Simulation summary

- Sc4TiAs5 (space group I4/m), neutral Sc vacancy, 40-atom cell, from the pure elements: r2SCAN meta-GGA formation energy E_f 4.37 eV
- Ti2RuAu (space group P4/mmm), (110) surface, 10.7 Å film: GGA-PBEsol workfunction 4.40 eV
- monoclinic FrTl2In (space group P21/m), neutral Tl self-interstitial (Tl_i), 32-atom host supercell: r2SCAN meta-GGA electronic density of states near the Fermi level (within about 0.4 eV) 0.439 states/eV per atom
- cubic Ca12SnSi3O4 (space group Im-3m): r2SCAN meta-GGA (remark: doubtful: the cell and its end members may not have kept one structure) excess enthalpy over a mechanical mixture of Pm-3m Ca3SnO and Pm-3m Ca3SiO 2.640 meV atom⁻¹
- rhombohedral SnGe6 (space group R-3m), neutral Ge vacancy (V_Ge) (site 1 of 6), in the germanium-rich limit, using a cell of 42 atoms: HSE06 hybrid DFT (remark: doubtful: it includes the strain energy of another functional's geometry) formation energy E_f 1.59 eV
- tetragonal TiNbSn4 (space group I4/mcm), Nb-site Hf (Hf_Nb), site fraction 1/4: MACE-MPA-0 (machine-learned potential) substitution energy E_sub -0.02 eV
- PbFAt (space group P4/nmm), sheet, 1 layer: GGA-PBEsol calculated smallest direct gap 2.139 eV
- rhombohedral Y2NO (space group R-3m), (11-20) slab, slab thickness = 10.2 Å: GGA-PBEsol surface energy per unit area 2.09 J m⁻²
- orthorhombic RbCu2VS4 (space group Ama2), S-site P (P_S) (next to 2 Cu and 1 V), site fraction 1/16: r2SCAN+D3(BJ) (remark: doubtful: the result may have an error that comes from the set-up or the analysis) max. atomic spin moment m_s 0.222 Bohr magnetons
- triclinic Ti2Nb4CN5 (space group P1), N-site P (P_N) (site 1 of 5), site fraction 1/15: HSE06 hybrid DFT (remark: doubtful: it includes the strain energy of another functional's geometry) substitution energy E_sub 2.75 eV
- LaLu2TaO7 (space group Cmcm), Ti substituting for Ta, 1 in 4: HISS calculated widest band gap in the vicinity of the Fermi level 4.803 eV, calculated energy separation between the highest filled and lowest empty states 0.264 eV, total magnetic moment per cell 1 Bohr magnetons, max. atomic spin moment m_s 0.219 Bohr magnetons
- RuCo3NiAg3 (space group P1): r2SCAN meta-GGA calculated band gap 0.00 eV
- tetragonal LiAgAl2Se4 (space group I-4), neutral Se vacancy (V_Se), 32-atom host supercell: HSE06 hybrid DFT calculated widest band gap in the vicinity of the Fermi level 3.001 eV, calculated energy separation between the highest filled and lowest empty states 3.001 eV
- Nb7Pt (space group R-3m), Pd substituting for Pt, 1 in 4: GGA-PBEsol substitution energy E_sub 0.89 eV
- tetragonal Pb2FeTaO6 (space group I4/m): HSE06 hybrid DFT (remark: not the ground state) unit-cell parameter a 5.629 Å, cell length c 8.035 Å, mass density 9.747 g/cc, mean NN distance 2.124 Å, separation of the closest pair of atoms 1.985 Å
- triclinic Li2TlMnBr6 (space group P-1), neutral Br vacancy (V_Br) (site 3 of 3), 30-atom host supercell: r2SCAN+rVV10 total magnetic moment per cell 13 Bohr magnetons, max. atomic spin moment m_s 4.408 Bohr magnetons
- hexagonal Ta4Nb3N7 (space group P-6m2): HSE06 hybrid DFT calculated energy separation between the highest filled and lowest empty states 0.000 eV
- LaScTl2Se4 (space group P2/m), Hf substituting for Sc, 1 in 4: r2SCAN meta-GGA unit-cell parameter a 7.258 Å, cell parameter along the b axis 4.151 Å, cell length c 8.101 Å, avg. dopant–NN distance (6 neighbors) 2.723 Å, relative change in volume per atom -0.234 %
- trigonal S (space group P3221), substitutional Pb impurity (Pb_S), site fraction 1/54: r2SCAN meta-GGA (remark: doubtful) relative change in volume per atom 0.715 %
- rhombohedral Sc4PtNi2Au (space group R-3m), (11-20) slab, slab thickness = 9.1 Å: HSE06 hybrid DFT electronic density of states near the Fermi level (within about 0.2 eV) 0.531 states/eV per atom
- tetragonal LaRh2P2 (space group P4/nmm): r2SCAN+SOC electronic density of states near the Fermi level (within about 0.2 eV) 0.549 states/eV per atom
- rhombohedral MgZrO3 (space group R-3), (10-11) slab, slab thickness = 8.8 Å: EV93 ionization energy 5.85 eV
- ZrTa2C3 (space group I4/mmm): GGA-PBEsol electronic density of states near the Fermi level (within about 0.2 eV) 0.298 states/eV per atom
- orthorhombic CaY2Se4 (space group Imma), (1 1 0) slab, slab thickness = 8.7 Å: PET-OMAD-S (machine-learned potential) surface energy per unit area 0.43 J m⁻²
- orthorhombic BaZrO3 (space group Imma), Zr-site Ta (Ta_Zr), site fraction 1/8: HSE06 hybrid DFT (remark: doubtful: it includes the strain energy of another functional's geometry) substitution energy E_sub 2.70 eV
- orthorhombic YCuSi (space group Pmmm): r2SCAN meta-GGA electronic density of states near the Fermi level (within about 0.4 eV) 0.452 states/eV per atom
- MgPd3Cu2 (space group P-3m1): GGA-PBEsol lowest optical phonon frequency at Γ (imaginary shown as negative) 97.76 cm^-1
- monoclinic CoPtSe4 (space group P2/m), 2D sheet, 3-layer stack: GGA-PBEsol electronic density of states near the Fermi level (within about 0.2 eV) 0.565 states/eV per atom
- hexagonal ScAg3Zn2 (space group P63/mmc): SevenNet-0 (machine-learned potential) heat of formation -0.20 eV per atom
- L12 TiRh3, Rh-site Au (Au_Rh), site fraction 1/24: r2SCAN+SOC electronic density of states near the Fermi level (within about 0.4 eV) 0.798 states/eV per atom
- cinnabar CdTe (space group P3121), P substituting for Cd, 1 in 12: r2SCAN meta-GGA (remark: doubtful) total magnetic moment per cell 1 Bohr magnetons
- orthorhombic YNiIn2 (space group Cmcm), (0 0 1) slab, slab thickness = 7.3 Å: HSE06 hybrid DFT calculated band gap 0.00 eV